Computed values

crystal	case	theory	remark	distance between the chromium solute and its closest molybdenum neighbor [Å]	distance between the chromium solute and its closest titanium neighbor [Å]	distance between the chromium solute and its closest nitrogen neighbor [Å]	net atomic charge of the Cr solute (Bader) [e]	Hirshfeld magnetic moment on the Cr solute atom [μ_B]	Cr solute Voronoi volume [Å^3]
Cr at the coincidence interface of Mo(110) with Ti-terminated TiN(111)	most stable site, one solute atom per 0.98 nm², matched at 14:13 surface cells, rotated by 0.8°, TiN strained by 0.2% and -2.7%	r²SCAN	an idealized interface, with no sites tried inside the TiN	2.66	2.73	3.62	0.04	1.99	15.9